First-principles data

crystal  case  functional  remark  result
aqueous cleavage of the Hf-O bond of Hf(OH)3-OTi(OH)3 (a cluster model of doped or mixed HfO2) by F⁻  3 additional explicit water molecules, 1 M etchant, alternative to the lowest pathway found, incoming group binds to the metal first  PBE0-D3(BJ)/SMD//B3LYP-D4  this method missed its lab check; the metal has fewer neighbors than in many solids, so may react far more easily than its film; the metal may hold too few waters; ωB97M-V's barriers on metals are below measured ones; forms with a further bridge, which can be much lower, were left out  activation free energy at 25 °C (largest rise from the reactants or any earlier minimum) 59.5 kJ/mol
Al–Sb bond scission in Al(OH)2(H2O)-SbH2, a molecular model of AlSb, via acidic hydrolysis with H3O⁺ in water  3 extra explicit H2O, [etchant] = 1 M, hydrolysis pathway  PBE0-D3(BJ)/SMD//B3LYP-D4  this method missed its lab check; the metal has fewer neighbors than in many solids, so may react far more easily than its film; the metal may hold too few waters; ωB97M-V's barriers on metals are below measured ones  activation free energy at 25 °C (largest rise from the reactants or any earlier minimum) 42.3 kJ/mol; lg(k/s⁻¹) per bond from Eyring theory at 25 °C and c(etchant) = 1 mol/L 5.4